Calculated properties

Q: What does PBE give for LaB6 [Pm-3m]?
A: The DOS within ~0.2 eV of E<sub>F</sub> is 0.117 states/eV per atom.

Task: estimate the PBE+SOC result for a two-dimensional crystal of InS (uniaxial strain of -0.75% in the sheet plane, transverse to the shortest primitive vector) (remark: doubtful).
Answer: hole effective mass (harmonic mean over directions) 3.611 m0

Task: estimate the PET-MAD-S 1.6 (machine-learned potential) result for orthorhombic TaNb<sub>2</sub>C<sub>3</sub> [Immm].
Answer: lowest optical phonon frequency at Γ (imaginary shown as negative) 60.81 cm-1

Q: What does LDA (VWN) give for hexagonal TiSn [P6<sub>3</sub>/mmc]?
A: The theoretical VBM–CBM gap is 0.00 eV.